First-principles data

Pb₂Cd₂Sb₃P (space group #5)
functional: r2SCAN+rVV10
remark: the crystal is unstable
energy to give off solid Cd: -0.57 eV per Cd atom

MoThC₂ (space group #62)
functional: DFT-r2SCAN
volume: 14.2 Å³ per atom

ReCoBe (space group Imma), (001) surface
functional: DFT-r2SCAN
surface energy: 3.20 J/m²

Ga₃Co(101) (space group #136), no spin
functional: DFT-r2SCAN
surface energy: 1.20 J/m²